* TaInPBr, sheet, on the lattice of TaInPI: rSCAN (remark: doubtful) work function 3.9 eV
* Cr$_2$Ga in I4/mmm, #139: r²SCAN formation energy 0.1 eV per atom